Formula	Symmetry	Method	Spontaneous magnetization [T]	Spin polarization at E$_{F}$ [%]
Pt$_{2}$Pd$_{5}$V	No. 55	r²SCAN	0.069	33